[r2SCAN+rVV10] Na3Sn4S8 (space group C2/m): magnetic moment = 0.00 μB per atom
[PBEsol] La4Al3O10 (001) surface (space group I4/mmm): work function Φ = 2.60 eV
[r2SCAN] W3Si4 (space group I4/mmm): ρ_calc = 11.47 g/cm^3, decomposition energy (negative if stable) = -3 meV per atom, cohesive energy per atom = 6.35 eV per atom, density of states at the Fermi energy = 0.15 per eV per atom
[r2SCAN] CoMnTe (space group F-43m): ρ_calc = 8.03 g/cm^3, decomposition energy (negative if stable) = 257 meV per atom, cohesive energy per atom = 3.56 eV per atom, density of states at the Fermi energy = 0.41 per eV per atom
[r2SCANh] ZrNbO4 (space group C2/m): magnetic moment = 0.00 μB per atom
[HSE06 (on a learned potential's structures, which DFT didn't relax again where its forces were small, with any size correction from that potential's own relaxations, and in HSE06's lattice)] Ag2ZnSiO4 (space group Pc), ion: Ag, by: vacancy, directions: 1: activation energy for silver migration by the vacancy mechanism along the most favourable path, calculated with HSE06 = 0.28 eV
[r2SCAN] Ca6Al7O16 (space group I-43d): magnetic moment = 0.00 μB per atom
[r2SCAN+rVV10] Mg3Bi2Te (131) surface (space group C2/m): work function Φ = 4.34 eV
[r2SCAN with independent particles and HSE06's gap] AgCuAl2Te4 (space group I-4): variation of the optical absorption onset with polarisation = 0.12 eV, high-frequency dielectric constant ε∞ in the independent-particle approximation = 7.55, theoretical maximum solar cell efficiency for a film 500 nm thick = 17.2 %, optical absorption coefficient α at 589 nm = 0.13 per μm
[HSE06, with r2SCAN's spin-orbit correction] NaReO4 (space group I4_1/a): calculated photodiode Eg = 5.08 eV
[linear response in r2SCAN] Ni2Zn3Si (space group Fd-3m): electron-phonon coupling constant λ = 0.28
[strained cells' stresses (r2SCAN+rVV10)] Cd4TeSe3 (space group Pmm2): P-wave modulus (AMSET input) = 70 GPa
[r2SCAN] Ca4CrN4 (space group Pnma): ρ_calc = 3.00 g/cm^3, decomposition energy (negative if stable) = 48 meV per atom, cohesive energy per atom = 4.49 eV per atom
[Boltzmann equation in r2SCAN, with In's mass set to 24.3] Mg3In2S6 (space group C2/m), temperature: 300, grain: 20, mass of: In, mass: 24.3: Tr(κph)/3 at room temperature from the phonon Boltzmann equation at the r2SCAN level, with one atomic species assigned a different mass = 2.78 W/mK, largest principal value of the r2SCAN BTE lattice thermal conductivity tensor at room temperature with the mass of one element artificially altered = 3.38 W/mK, lattice thermal conductivity along the least conductive direction at room temperature (BTE, r2SCAN, one element's atomic mass modified) = 2.30 W/mK, κ_lat anisotropy ratio (max/min) at room temperature from the r2SCAN phonon BTE with mass substitution on a single element = 1.47, κ_lat (avg., isotopically pure, 300 K, r2SCAN-BTE, mass of one element modified) = 2.79 W/mK, mean fractional linewidth ⟨Γ/ω⟩ at room temperature from the phonon BTE (r2SCAN, one element assigned a different mass) = 3.98 %
[r2SCAN+D4] AuSbS (space group Pca2_1): shear modulus μ = 15 GPa, Young's modulus = 39 GPa
[HSEsol] MgZn3Te4 (space group I-42m): magnetic moment = 0.00 μB per atom
[r2SCAN+rVV10] Ti3Te2 (space group I4/mmm): formation energy from the elements = -0.64 eV per atom
[MPB, on r2SCAN with the gap of HSE06] defect chalcopyrite CdIn2Te4: minimum pitch between two waveguides at 1550 nm = 1284 nm
[r2SCAN] Ca2HoTaO6 (space group P2_1/c) (remark: 4f moments left out): magnetic moment = 0.00 μB per atom
[Boltzmann equation in PBEsol] Sr2GeO4 (space group P2_1/c), temperature: 300: average lattice thermal conductivity at room temperature from the Boltzmann transport equation (PBEsol) = 1.81 W/mK, smallest eigenvalue of κ_lat (PBEsol, phonon BTE, T = 300 K) = 1.54 W/mK, ratio of highest to lowest directional lattice thermal conductivity at room temperature from the Boltzmann transport equation with PBEsol = 1.46, average phonon linewidth-to-frequency ratio at room temperature from the Boltzmann transport equation with PBEsol = 3.86 %, ratio of off-diagonal to total phonon thermal conductivity at room temperature in a PBEsol BTE calculation = 26.72 %
[r2SCAN] chalcopyrite ZnSiP2 (space group I-42d): formation energy from the elements = -0.40 eV per atom; vs measured: formation enthalpy = -123.9 kJ/mol
[r2SCAN+U] Li2Al2CrSbO8 (space group Cm): largest local moment = 2.37 μB, saturation magnetic polarisation Js = 0.00 T, energy of the lowest non-ferromagnetic order relative to the ferromagnetic state = -30 meV per magnetic atom
[Boltzmann equation in r2SCAN+U] Li2NiO3 (space group C2/m): off-diagonal share of the phonon thermal conductivity at room temperature in an r2SCAN+U BTE calculation = 4.87 %, ratio of maximum to minimum directional lattice thermal conductivity at room temperature from the Boltzmann transport equation with r2SCAN+U = 2.00, r2SCAN+U BTE phonon thermal conductivity κph in the direction of poorest heat conduction at room temperature = 7.37 W/mK, mode-averaged phonon linewidth normalized by frequency at room temperature in r2SCAN with a Hubbard U correction = 2.1 %, mean phonon thermal conductivity κph at room temperature calculated using r2SCAN with a Hubbard U correction = 11.89 W/mK
[r2SCAN] AgCuInGaTe4 (space group I-4): electronic part of the relative permittivity at the r²SCAN level = 11.02